crystal; space group; system; functional; nearest-neighbor O-Se distance (charge state +1) [Å]; nearest-neighbor O-Se distance (charge state 0) [Å]; nearest-neighbor O-Mg distance (charge state -2) [Å]
MgZnSe2; P-4m2; oxygen in an interstitial position, chemically ordered alloy; DD-RSH-CAM; 1.73; 1.81; 1.93